Calculated properties

At the vdW-DF-C09 level, Sc4P3S in Cmmm, no. 65 (+0.8% isotropic strain within the (100) plane) shows a volume of 18.2 Å³/atom. According to PBEsol+SOC, W3Au in Pm-3n, no. 223 has a density of states within about 0.2 eV of the Fermi level of 0.773 states/eV per atom. According to v2-sregTM, Hf3B4 in Immm, no. 71 (10 GPa) (remark: doubtful: the average over energy may be far from the value at the Fermi level itself, and can even change the other way) has a density of states within about 0.2 eV of the Fermi level of 0.360 states/eV per atom. At the HSE level, PbMg2S3 in P3m1, no. 156 shows a calculated smallest direct gap of 2.368 eV and a hole mass (harmonic mean over directions) of 1.143 m_e. At the r²SCAN level, CaSnO3 in R-3 shows an electron effective mass of 0.38 m_e. At the GGA-PBEsol level, EuMgSb in I4/mmm, no. 139 shows a density of 6.205 g/cm³, a mean distance to the nearest neighbour of 3.120 Å, a lattice constant a of 4.448 Å, a lattice constant c of 16.12 Å and a mean distance from the Eu site to its 9 nearest neighbours of 3.332 Å. At the GFN1-xTB (tight binding) level, InB3NP3 in Pm, no. 6 shows a density of states within about 0.2 eV of the Fermi level of 0.146 states/eV per atom. At the HSE level, Mo2C in Pbcn (+1.5% biaxial strain in the (100) plane) shows a volume of 12.4 Å³/atom. According to GGA-PBEsol, Nb2Co3Al in P4/mmm (+4.5% biaxial strain in the (110) plane) has a volume of 13.3 Å³/atom. According to r²SCAN+rVV10, FeV2TeS5 in Cm, no. 8 (in the unit cell of FeNb2TeS5) (remark: doubtful) has a magnetic moment of 0.20 μB/atom. At the r²SCAN level, BaCaHf2O6 in Fm-3m, no. 225 shows a formation energy of -3.56 eV/atom. At the rVV10 level, C14H14N4O6 in P-1, no. 2 (+1.5% strain applied along the [100] axis) (remark: without LO-TO splitting) shows a highest zone-center phonon of 3319 cm-1. According to TASK, IrSbP in P21/c has a calculated band gap of 1.18 eV. According to r²SCAN, Sn4Ge10SiC in P1, no. 1 has a lattice constant a of 6.992 Å, a lattice constant b of 8.148 Å, a lattice constant c of 8.163 Å, a density of 5.420 g/cm³, a mean distance to the nearest neighbour of 2.356 Å and a shortest distance from C to its first shell of neighbours of 2.045 Å. At the r²SCAN level, Hf4Ir2Co in R-3m, no. 166 shows a density of states within about 0.2 eV of the Fermi level of 0.463 states/eV per atom, a spin polarisation near the Fermi level of 40.53 % and a largest spin moment on one atom of 1.451 μB. At the GGA-PBEsol level, InBN2 in P3m1, no. 156 (remark: doubtful) shows a static dielectric constant of 24.4. According to r²SCAN+rVV10, TaMoCo5Pt in P4/mmm (on the lattice of TaMoCo5Ni) has a density of states within about 0.2 eV of the Fermi level of 0.327 states/eV per atom, a spin polarisation near the Fermi level of -45.76 % and a largest spin moment on one atom of 0.532 μB. At the WC level, Ce2STeH2 in P-3m1, no. 164 shows a magnetic moment of 0.32 μB/atom. At the rev-vdW-DF2 level, B2Cl3I3 in P-6, no. 174 (1 GPa) shows a volume of 30.9 Å³/atom. At the HSE level, B7N4P3 in I-4m2, no. 119 (+1% strain applied along the [100] axis) shows a volume of 8.1 Å³/atom. At the HSEsol level, TiAu4 in I4/m (remark: doubtful: the average over energy may be far from the value at the Fermi level itself, and can even change the other way) shows a density of states within about 0.2 eV of the Fermi level of 0.348 states/eV per atom. According to GGA-PBEsol, post-perovskite MgGeO3 in Cmcm, no. 63 has a median energy of the optical transitions of 10.19 eV. According to GGA-PBEsol, Ti4PbC2Se in P-6m2, no. 187 has a volume of 14.1 Å³/atom. When CoNi3 (Fm-3m) is measured, the ordered moment is 1.9 μB (for Co, neutron diffraction). According to LDA, CoNi3 in P-6m2, no. 187 has a mean Fermi velocity of 2.511 10⁵ m/s, a spin polarisation near the Fermi level of -76.07 % and a largest spin moment on one atom of 1.634 μB.